First-principles data

Crystal & Symmetry & System & Theory & Remark & Result \\
\hline
ZnGaInO$_4$ & P2/m & oxygen–hydrogen complex (O$_{i}$–H$_{i}$), ordered-cation model, N↑ − N↓ equivalent to 1 μB at q = 0 and 0 μB at q = -1 & r2SCAN meta-GGA & one charge is never the lowest (negative U); such energies were too low in their lab check & vertical photoionization energy (electron release from charge -1) 1.71 eV; vertical emission energy if radiative (hole capture at charge -1) 0.08 eV; vertical photoionization energy (hole release from charge 0) 1.79 eV \\
monoclinic HfO$_2$ & P2$_1$/c & copper incorporated on the hafnium sublattice, M$_{tot}$ = 2 μ_B at q = +1, M$_{tot}$ = 1 μ_B at q = 0 & HSE06 hybrid DFT & the same atoms are lower as another defect; the spin is unsure; the host also self-traps holes; such energies were too low in their lab check & vertical photoionization energy (hole release from charge +1) 1.39 eV \\
β-Si3N4 & P63/m & interstitial Fe, net spin 3 μB at charge -1 and 2 μB at charge -2, in a metastable form at charge -1 & r2SCAN meta-GGA & a lower electronic state was found; such energies were too low in their lab check & vertical photoionization energy (electron release from charge -2) 2.76 eV; vertical emission energy if radiative (hole capture at charge -2) 2.23 eV \\
α-quartz SiO2 & P3221 & interstitial Pt, net spin 1 μB at charge -1 and 0 μB at charge -2, in a metastable form at charge -2 & HISS & one charge is never the lowest (negative U); such values missed their lab check & vertical photoionization energy (electron release from charge -2) 3.31 eV; vertical emission energy if radiative (hole capture at charge -2) 5.66 eV \\
monoclinic ZrO$_2$ & - & tellurium incorporated on the oxygen sublattice, O site, CN = 4 (Zr), d$_{avg}$ = 2.21 Å, M = 1 μB (q = +5), 0 μB (q = +4), metastable at q = +5 & r2SCAN meta-GGA & it has rearranged away from the named sites; one charge is never the lowest (negative U); an unsure charge correction; the host also self-traps holes; such energies were too low in their lab check & vertical photoionization energy (hole release from charge +5) 1.20 eV \\
4H-SiC & P63mc & interstitial Si, net spin 1 μB at charge -1 and 0 μB at charge -2 & HISS & one charge is never the lowest (negative U); such values missed their lab check & vertical photoionization energy (electron release from charge -2) 1.02 eV; vertical emission energy if radiative (hole capture at charge -2) 2.66 eV \\
beta-Ga2O3 & C2/m & C on O's site, on the O site with 3 Ga neighbours at a mean 1.91 Å, net spin 1 μB at charge +3 and 0 μB at charge +2, in a metastable form at charge +2 & r2SCAN meta-GGA & it has rearranged away from the named sites; one charge is never the lowest (negative U); a lower electronic state was found; such energies were too low in their lab check & vertical photoionization energy (electron release from charge +2) 2.84 eV \\
alpha-Al$_2$O$_3$ & - & cobalt interstitial defect, M$_{tot}$ = 1 μ_B at q = 0, M$_{tot}$ = 0 μ_B at q = -1 & HISS & one charge is never the lowest (negative U); a lower electronic state was found; such values missed their lab check & vertical photoionization energy (electron release from charge -1) 3.26 eV; vertical emission energy if radiative (hole capture at charge -1) 6.19 eV \\
c-Si & - & molybdenum substitutional, M$_{tot}$ = 2 μ_B at q = 0, M$_{tot}$ = 1 μ_B at q = -1 & DD-r2SCAN & such values missed their lab check & vertical photoionization energy (electron release from charge -1) 0.10 eV; vertical emission energy if radiative (hole capture at charge -1) 1.05 eV \\